Crystal, System, Functional, Remark, Enthalpy of sublimation at 298 K [kJ mol⁻¹]
solid Mo(C5H5)(allyl)(CO)2, "hypothetical molecular crystal isostructural with the Cr analogue, space group P21/c, 8 f.u. per primitive cell, ordered approximation to a disordered crystal", PBE0-D4//rev-vdW-DF2, the same calculation in rev-vdW-DF2 missed its lab check on differences between like compounds, 79.7
sublimation 1/2 Al2(C7H17N2O)2(Me)4(s) → AlC9H23N2O(g) (C7H17N2O has SMILES CN(C)CC([O-])CN(C)C), "molecular crystal, space group P-1, 1 formula unit per primitive cell, hypothetical structure derived from the In analogue, idealized ordered version of a disordered crystal", rev-vdW-DF2, this method missed its lab check on differences between like compounds; this functional's sublimation energies depend on the pseudopotentials, 126.3
solid Os(C6H8)(C6H6) (C6H8 has SMILES C1=CCCC=C1), "molecular crystal, space group P212121, 4 formula units per primitive cell, hypothetical packing copied from the Ru analogue", rev-vdW-DF2, this method missed its lab check on differences between like compounds; this functional's sublimation energies depend on the pseudopotentials, 97.2
solid Pd(C12H28NP2Te2)2 (C12H28NP2Te2 has SMILES CC(C)P(=[Te])(N=P([Te-])(C(C)C)C(C)C)C(C)C), "P-1 phase, molecular solid, 1 formula unit in each primitive cell", rev-vdW-DF2, this method missed its lab check on differences between like compounds; this functional's sublimation energies depend on the pseudopotentials, 226.3
solid Cu(C14H28N3OS)2 (C14H28N3OS has SMILES CC(C)N(C(=O)N=C([S-])N(C(C)C)C(C)C)C(C)C), "molecular crystal, space group P-1, 1 formula unit per primitive cell", r2SCAN-D4//rev-vdW-DF2, the same calculation in rev-vdW-DF2 missed its lab check on differences between like compounds, 183.6
sublimation reaction 2 VF5(s) → V2F10(g), "chain structure, space group Pnma, 8 formula units per primitive cell", r2SCAN+rVV10//rev-vdW-DF2, the same calculation in rev-vdW-DF2 missed its lab check on differences between like compounds, 79.3
solid Mo(dmamp)2(NtBu)2, "hypothetical molecular crystal isostructural with its tungsten counterpart, space group P-1, 2 formula units per primitive cell", r2SCAN-D4//rev-vdW-DF2, the same calculation in rev-vdW-DF2 missed its lab check on differences between like compounds, 109.1
solid Cr(C5H4Me)2, "molecular crystal, space group P21/c, 4 formula units per primitive cell", r2SCAN-D4//rev-vdW-DF2, the same calculation in rev-vdW-DF2 missed its lab check on differences between like compounds, 80.2